LDA run on CdSSe2Zn2 (0 1 0) (Cm), 4.1 Å film (remark: doubtful: it includes the strain energy of another functional's geometry) finished: surface energy = 0.41 J m⁻²
GGA-PBE run on O4SiTi (1 0 0) (Cmmm), 12.6 Å film finished: surface energy = 0.53 J m⁻²